1. Li$_2$GeF$_6$ (lithium hexafluorogermanate) (No. 136): r2SCAN+rVV10 frequency of the softest optical mode at the Brillouin-zone center 63 cm^-1, maximum zone-center phonon frequency with LO-TO splitting 691 cm^-1
2. Li$_2$SiF$_6$ (lithium silicofluoride) (No. 150): r2SCAN+rVV10 frequency of the softest optical mode at the Brillouin-zone center 97 cm^-1, maximum zone-center phonon frequency with LO-TO splitting 852 cm^-1